First-principles data

compound	symmetry	case	functional	electron work function [eV]
NbVInC	P-3m1	(10-12) surface	PBEsol	3.80
BaFe2Al9(10-10) surface	P6/mmm	-	r²SCAN	3.50
Fe5Pd7	C2/m	(40-1) surface	r²SCAN	4.56
LaAu3In4(1 1 1) surface	P4/mmm	-	r2SCAN+rVV10	4.12
NaPrPb(1 0 2) surface	Pnma	-	r²SCAN	2.61
Cr2GaC(10-10) surface	P6_3/mmc	-	r²SCAN	4.50
Ti2GeSi(1 0 0) surface	P2_1/m	-	r²SCAN	3.93
V4SiN3	Cmcm	(011) surface	r²SCAN	3.74
CaCoSi2(1 0 0) surface	Cmcm	treated as non-magnetic	r²SCAN	3.89
GdTaB4	Pbam	(110) surface	r²SCAN	3.72
Zr3Ge2(2 2 1) surface	P4/mbm	-	r²SCAN	3.88
AlTi2O5(1 0 1) surface	C2/m	-	r²SCAN	3.33